Crystal, Space group, Functional, Surface energy per unit area [J/m^2]
SrZn5(20-21), "P6/mmm, no. 191", DFT (r2SCAN), 0.93